Calculated properties

Formula, Symmetry, Case, Functional, Result
CsMgZn3P3, Pmm2, -, DFT (PBEsol), volume per atom 21.5 Å³/atom
BeZn4SeTe4, R3m, -, r2SCAN meta-GGA, formation energy -0.57 eV/atom
RhPt2Sn, P4/mmm, +2.4% uniaxial strain along [110], r2SCAN+SOC, average DOS within approximately ±0.2 eV of the Fermi level 0.592 states/eV per atom; avg. Fermi velocity vF 2.999 10⁵ m/s; E_strain 6.633 meV/atom; longitudinal stress in uniaxial tension (+) or compression (−) 5.143 GPa
BaSrCa2O4, P4/mmm, -, r2SCAN+D3(BJ)-ATM, direction-averaged optical dielectric constant 3.655; long-wavelength index of refraction (isotropic average) 1.912; Δn (ne − no) 0.000